Simulation summary

Within r²SCAN+rVV10, C<sub>10</sub>H<sub>18</sub>CoN<sub>2</sub>O<sub>8</sub> in P2<sub>1</sub>/c is found to have a shear modulus of 10.0 GPa, a Young modulus of 25.8 GPa, a Poisson's ratio (μ) of 0.29, a mass density of 1.68 g/cm^3, an inverse volume compressibility of 19.3 GPa and a universal anisotropy factor A<sub>U</sub> of 1.0.

In<sub>2</sub>AuPd<sub>3</sub>Ca<sub>2</sub> in P3m1 was studied in r2SCAN meta-GGA, where its shear modulus equals 28.2 GPa, its Young modulus equals 75.5 GPa, its Poisson's ratio (μ) equals 0.34, its mass density equals 8.19 g/cm^3, its inverse volume compressibility equals 76.0 GPa and its universal anisotropy factor A<sub>U</sub> equals 0.18.

RbGdZnTe3 in Cmcm was studied in r²SCAN+rVV10, where its shear modulus equals 12.4 GPa, its Young modulus equals 31.6 GPa, its Poisson's ratio (μ) equals 0.27, its mass density equals 5.60 g/cm^3, its inverse volume compressibility equals 21.3 GPa and its universal anisotropy factor A<sub>U</sub> equals 3.7.

Zn<sub>8</sub>AgCu<sub>2</sub> in C2/m was studied in r2SCAN meta-GGA, where its shear modulus equals 36.6 GPa, its Young modulus equals 98.8 GPa, its Poisson's ratio (μ) equals 0.35, its mass density equals 8.38 g/cm^3, its inverse volume compressibility equals 110 GPa and its universal anisotropy factor A<sub>U</sub> equals 3.2.